Calculated properties

SOGGA11 gives Cu2InGa5P4S4 [I-42m] an energy of mixing from CuIn3P2S2 and CuGa3P2S2 in the P-4m2 structure of 13.90 meV/atom.